Within DFT (r2SCAN), ScPd<sub>5</sub>Al<sub>4</sub> (space group P4/mmm, no. 123) is found to have a mean Bader basin volume V<sub>Bader</sub> of Sc of 11.1 Å3, a mean Bader basin volume V<sub>Bader</sub> of Pd of 22.2 Å3 and a mean Bader basin volume V<sub>Bader</sub> of Al of 6.7 Å3.
ZnHfN<sub>2</sub> (space group R-3m, no. 166) was studied in DFT (r2SCAN) (remark: elastically unstable), where its density ρ equals 8.19 g/cc.